First-principles data

compound  system  theory  remark  result
polar orthorhombic (Pca21) HfO<sub>2</sub>  (011)-oriented film under -3% epitaxial (biaxial) strain, coherent switching in which polar and spacer layers interchange  GGA-PBEsol  not checked against measurements  switching barrier 59.8 meV per formula unit; spontaneous polarization (half the charge switched along c) 60.0 μC/cm²
polar orthorhombic (Pca21) Hf0.5Zr0.5O2 with In on 3.12% of the cation sites and Ta on 3.12% of the cation sites  stress-free, one quasi-random Hf15Zr15InTaO64 cell, uniform polarization reversal through the tetragonal structure  HSE06 on r2SCAN+rVV10 geometries  not checked against measurements  switching barrier 57.9 meV per formula unit
polar orthorhombic (Pca21) ZrO<sub>2</sub>  (001) film at -1% in-plane biaxial strain, single-domain switching via the tetragonal structure  r2SCAN meta-GGA  not checked against measurements  switching barrier 43.8 meV per formula unit; spontaneous polarization (half the charge switched along c) 55.5 μC/cm²
ferroelectric Pca21-phase Hf<sub>0.5</sub>Zr<sub>0.5</sub>O<sub>2</sub> with uncompensated V_O (1.56% of O sites)  ε = -2% (biaxial), (001) film, Hf<sub>16</sub>Zr<sub>16</sub>O<sub>63</sub> SQS supercell, uniform P reversal, spacer and polar layers trading places  r2SCAN+rVV10  not checked against measurements  switching barrier 63.1 meV per formula unit; energy of the reversed state relative to the start, with the dopants left in place 6.3 meV per formula unit; spontaneous polarization (half the charge switched along c) 60.5 μC/cm²
w-Zn<sub>0.67</sub>Mg<sub>0.33</sub>O with 2.08% Ge and 2.08% compensating vacancies on the cation sublattice  zero stress, single Zn<sub>30</sub>Mg<sub>16</sub>GeO<sub>48</sub> SQS, lowest-energy unconstrained switching path found, 48 f.u. reversed  HSE06 on r2SCAN+rVV10 geometries  not checked against measurements  switching barrier 49.9 meV per formula unit
polar o-Hf<sub>0.5</sub>Zr<sub>0.5</sub>O<sub>2</sub> co-doped with cation-site La (6.25%) and anion-site F (3.12%)  zero external stress, single Hf<sub>15</sub>Zr<sub>15</sub>La<sub>2</sub>O<sub>62</sub>F<sub>2</sub> SQS cell, concerted ferroelectric switching by O migration across the cation layers via Pbcm  HSE06 on r2SCAN+rVV10 geometries  not checked against measurements  switching barrier 177.0 meV per formula unit
wurtzite AlN doped with 8.33% In on the cation sites  film orientation (0001), biaxial strain +3%, one Al<sub>44</sub>In<sub>4</sub>N<sub>48</sub> SQS, switching path: uniform, via layered hexagonal  r2SCAN+rVV10  not checked against measurements  switching barrier 258.9 meV per formula unit; energy of the reversed state relative to the start, with the dopants left in place 0.1 meV per formula unit; spontaneous polarization (half the charge switched along c) 118.8 μC/cm²
polar orthorhombic (Pca21) ZrO<sub>2</sub> with Sr on 3.12% of the cation sites and compensating vacancies on 1.56% of the O sites  film orientation (001), biaxial strain -2%, one Zr<sub>31</sub>SrO<sub>63</sub> SQS, switching path: uniform, via Pbcm, oxygen through the cation planes  HSE06 on r2SCAN+rVV10 geometries  not checked against measurements  switching barrier 140.8 meV per formula unit
zinc- and silicon-codoped wurtzite AlN, with 8.33% and 8.33% of cation sites occupied, respectively  (0001) film, -2% biaxial strain, one Al<sub>40</sub>Zn<sub>4</sub>Si<sub>4</sub>N<sub>48</sub> SQS, lowest-barrier unconstrained switching path found, 48 f.u.  r2SCAN meta-GGA  not checked against measurements  switching barrier 90.9 meV per formula unit
polar orthorhombic (Pca21) ZrO2 with Y on 6.25% of the cation sites and compensating vacancies on 1.56% of the O sites  stress-free, one quasi-random Zr30Y2O63 cell, lowest unconstrained path found for polarization reversal in 32 formula units  DFT-LDA  not checked against measurements  switching barrier 22.5 meV per formula unit
wurtzite AlN doped with 8.33% Lu on the cation sites  (0001) film, -1% biaxial strain, one Al<sub>44</sub>Lu<sub>4</sub>N<sub>48</sub> SQS, lowest-barrier unconstrained switching path found, 48 f.u.  DFT-LDA  not checked against measurements  switching barrier 83.6 meV per formula unit
polar orthorhombic (Pca21) HfO<sub>2</sub> with Mg on 3.12% of the cation sites and compensating vacancies on 1.56% of the O sites  zero stress, single Hf<sub>31</sub>MgO<sub>63</sub> SQS, lowest-energy unconstrained switching path found, 32 f.u. reversed  r2SCAN meta-GGA  not checked against measurements  switching barrier 58.8 meV per formula unit
ferroelectric Pca21-phase ZrO<sub>2</sub> with uncompensated V_O (6.25% of O sites)  homogeneous switching, Pca2_1 → Pbcm → Pca2_1 with O crossing the cation planes, stress-free Zr<sub>32</sub>O<sub>60</sub> cell  r2SCAN+rVV10  not checked against measurements  switching barrier 83.8 meV per formula unit; energy of the reversed state relative to the start, with the dopants left in place 3.1 meV per formula unit; spontaneous polarization (half the charge switched along c) 62.3 μC/cm²
wurtzite AlN doped with 8.33% B on the cation sites  (0001) film, +1% biaxial strain, one Al<sub>44</sub>B<sub>4</sub>N<sub>48</sub> SQS, lowest-barrier unconstrained switching path found, 48 f.u.  r2SCAN meta-GGA  not checked against measurements  switching barrier 78.3 meV per formula unit
polar orthorhombic ZrO<sub>2</sub> doped with 6.25% La (cation-site basis) with both compensating (1.56%) and uncompensated (1.56%) vacancies on the O sites  zero external stress, single Zr<sub>30</sub>La<sub>2</sub>O<sub>62</sub> SQS cell, concerted ferroelectric switching by O migration across the cation layers via Pbcm  r2SCAN meta-GGA  not checked against measurements; an electronic state is unsure; a structure wasn't relaxed in its final electronic state; sensitive to the k-mesh or electronic state  switching barrier 116.5 meV per formula unit; energy of the reversed state relative to the start, with the dopants left in place -0.1 meV per formula unit
polar orthorhombic (Pca21) Hf0.5Zr0.5O2 with Y on 6.25% of the cation sites and compensating vacancies on 1.56% of the O sites  (111) film at +2% biaxial strain, one quasi-random Hf15Zr15Y2O63 cell, uniform polarization reversal with the polar and spacer layers swapping roles  HSE06 on r2SCAN+rVV10 geometries  not checked against measurements  switching barrier 27.2 meV per formula unit
P6_3mc AlN  film orientation (0001), biaxial strain +3%, switching path: uniform, via layered hexagonal  RPA@r2SCAN on r2SCAN+rVV10 geometries  not checked against measurements  switching barrier 219.0 meV per formula unit
In,Ta-codoped polar orthorhombic HfO<sub>2</sub> (Pca2₁) with 3.12% In and 3.12% Ta on the cation sites  zero external stress, single Hf<sub>30</sub>InTaO<sub>64</sub> SQS cell, concerted ferroelectric switching by O migration across the cation layers via Pbcm  DFT-LDA  not checked against measurements  switching barrier 161.1 meV per formula unit; energy of the reversed state relative to the start, with the dopants left in place -0.1 meV per formula unit; spontaneous polarization (half the charge switched along c) 67.6 μC/cm²
polar orthorhombic (Pca21) Hf<sub>0.5</sub>Zr<sub>0.5</sub>O<sub>2</sub> with Gd on 6.25% of the cation sites and compensating vacancies on 1.56% of the O sites  (111) layer under equibiaxial strain of -2%, one Hf<sub>15</sub>Zr<sub>15</sub>Gd<sub>2</sub>O<sub>63</sub> special quasi-random cell, domain-wall-free polarization reversal through the tetragonal phase  HSE06 on r2SCAN+rVV10 geometries  not checked against measurements  switching barrier 42.7 meV per formula unit
wurtzite GaN doped with 33.3% In on the cation sites  no applied stress, one quasirandom Ga<sub>32</sub>In<sub>16</sub>N<sub>48</sub> supercell, single-domain homogeneous reversal by way of the h-BN-type structure  DFT-LDA  not checked against measurements  switching barrier 422.4 meV per formula unit; energy of the reversed state relative to the start, with the dopants left in place 0.1 meV per formula unit; spontaneous polarization (half the charge switched along c) 126.5 μC/cm²
La,Mo-codoped polar orthorhombic HfO<sub>2</sub> (Pca2₁) with 6.25% La and 3.12% Mo on the cation sites  zero stress, single Hf<sub>29</sub>La<sub>2</sub>MoO<sub>64</sub> SQS, lowest-energy unconstrained switching path found, 32 f.u. reversed  DFT-LDA  not checked against measurements  switching barrier 35.5 meV per formula unit
In,Ta-codoped polar orthorhombic Hf<sub>0.5</sub>Zr<sub>0.5</sub>O<sub>2</sub> (Pca2₁) with 12.5% In and 12.5% Ta on the cation sites  stress-free boundary conditions, one quasirandom Hf<sub>12</sub>Zr<sub>12</sub>In<sub>4</sub>Ta<sub>4</sub>O<sub>64</sub> simulation cell, whole-cell polarization switching that swaps polar and spacer layers  HSE06 on r2SCAN+rVV10 geometries  not checked against measurements; may be too low, as this method's own top may lie elsewhere  switching barrier 19.8 meV per formula unit
polar o-ZrO<sub>2</sub> co-doped with cation-site Y (12.5%) and anion-site F (6.25%)  zero stress, single Zr<sub>28</sub>Y<sub>4</sub>O<sub>60</sub>F<sub>4</sub> SQS, lowest-energy unconstrained switching path found, 32 f.u. reversed  HSE06 on r2SCAN+rVV10 geometries  not checked against measurements  switching barrier 41.5 meV per formula unit
polar orthorhombic (Pca21) ZrO2 with Ca on 3.12% of the cation sites and compensating vacancies on 1.56% of the O sites  (001) film at -3% biaxial strain, one quasi-random Zr31CaO63 cell, uniform polarization reversal with the polar and spacer layers swapping roles  GGA-PBEsol  not checked against measurements  switching barrier 46.0 meV per formula unit; energy of the reversed state relative to the start, with the dopants left in place 26.0 meV per formula unit; spontaneous polarization (half the charge switched along c) 58.2 μC/cm²
P6_3mc GaN  (0001) thin film, -2% epitaxial strain, lowest unconstrained path found for ferroelectric switching of 48 f.u.  r2SCAN meta-GGA  not checked against measurements  switching barrier 133.8 meV per formula unit
polar orthorhombic (Pca21) HfO<sub>2</sub> with Pb on 3.12% of the cation sites and compensating vacancies on 1.56% of the O sites  zero stress, single Hf<sub>31</sub>PbO<sub>63</sub> SQS, lowest-energy unconstrained switching path found, 32 f.u. reversed  GGA-PBEsol  not checked against measurements  switching barrier 56.0 meV per formula unit
Pca2₁ HfO<sub>2</sub> with 12.5% Ce on the cation sites  zero external stress, single Hf<sub>28</sub>Ce<sub>4</sub>O<sub>64</sub> SQS cell, concerted ferroelectric switching by O migration across the cation layers via Pbcm  r2SCAN+rVV10  not checked against measurements  switching barrier 161.8 meV per formula unit; energy of the reversed state relative to the start, with the dopants left in place -0.3 meV per formula unit; spontaneous polarization (half the charge switched along c) 71.2 μC/cm²
polar orthorhombic (Pca21) Hf0.5Zr0.5O2 with Cd on 6.25% of the cation sites and compensating vacancies on 3.12% of the O sites  stress-free, one quasi-random Hf15Zr15Cd2O62 cell, uniform polarization reversal with the polar and spacer layers swapping roles  DFT-LDA  not checked against measurements  switching barrier 58.6 meV per formula unit; energy of the reversed state relative to the start, with the dopants left in place 43.0 meV per formula unit; spontaneous polarization (half the charge switched along c) 51.2 μC/cm²
polar orthorhombic (Pca21) ZrO2 with Mg on 9.38% of the cation sites and compensating vacancies on 4.69% of the O sites  stress-free, one quasi-random Zr29Mg3O61 cell, uniform polarization reversal with oxygen crossing the cation planes, through Pbcm  DFT-LDA  not checked against measurements; a more distorted form of the stress-free polar phase is lower  switching barrier 138.5 meV per formula unit; energy of the reversed state relative to the start, with the dopants left in place 32.0 meV per formula unit; spontaneous polarization (half the charge switched along c) 74.8 μC/cm²
wurtzite Al<sub>0.75</sub>Sc<sub>0.25</sub>N doped with 8.33% Ga on the cation sites  film orientation (0001), biaxial strain -1%, one Al<sub>32</sub>Sc<sub>12</sub>Ga<sub>4</sub>N<sub>48</sub> SQS, switching path: uniform, via layered hexagonal  r2SCAN+rVV10  not checked against measurements  switching barrier 381.5 meV per formula unit; energy of the reversed state relative to the start, with the dopants left in place 5.5 meV per formula unit
wurtzite GaN doped with 33.3% Sc on the cation sites  film orientation (0001), biaxial strain -2%, one Ga<sub>32</sub>Sc<sub>16</sub>N<sub>48</sub> SQS, switching path: uniform, via layered hexagonal  r2SCAN meta-GGA  not checked against measurements  switching barrier 444.1 meV per formula unit; energy of the reversed state relative to the start, with the dopants left in place 0.7 meV per formula unit
wurtzite GaN with Zn on 2.08% of the cation sites and O on 2.08% of the anion sites  stress-free, one quasi-random Ga47ZnN47O cell, lowest unconstrained path found for polarization reversal in 48 formula units  HSE06 on r2SCAN+rVV10 geometries  not checked against measurements  switching barrier 109.3 meV per formula unit